{"compound": "Mg2Al2Te4Se", "space_group": "P-3m1", "system": "-1% uniaxial strain along [1-100]", "method": "HSE06+D3", "unit-cell parameter a [angstrom]": 4.102, "cell parameter along the c axis [angstrom]": 17.31, "ρ [g/cm3]": 4.524, "mean distance to the closest neighbouring atom [angstrom]": 2.641, "smallest first-neighbour distance of selenium [angstrom]": 2.810, "maximum distance from Se to its first-shell neighbors [angstrom]": 2.834}
{"compound": "Ge2SiC", "space_group": "P3m1", "method": "DFT-r2SCAN", "unit-cell parameter a [angstrom]": 3.560, "cell parameter along the c axis [angstrom]": 6.015, "ρ [g/cm3]": 4.661, "mean distance to the closest neighbouring atom [angstrom]": 2.112, "average nearest-neighbor distance for germanium atoms [angstrom]": 2.077}